Simulation summary

diffusion of Ga along the Σ9 (221)[1-10] symmetric tilt grain boundary of fcc Au
functional: r²SCAN
remark: this method missed its lab check
migration energy of the substitutional gallium–gold vacancy complex along [1-10]: 0.25 eV
migration energy of the substitutional gallium–gold vacancy complex along [11-4]: 0.42 eV
E_m(Ga_i) along [1-10], interstitial or interstitialcy: 0.37 eV
E_m(Ga_i) along [11-4], interstitial or interstitialcy: 0.92 eV